Formula; Space group; System; Functional; Frequency at 50% cumulative lattice thermal conductivity [cm^-1]; Frequency at 90% cumulative lattice thermal conductivity [cm^-1]
vanadium dioxide; C2/m, monoclinic; at a temperature of 300 K; r2SCAN+U; 106; 279